With WC, we obtain for Y2SSe2 [Immm] (in the Sc2SSe2 lattice) a calculated smallest direct gap of 0.825 eV.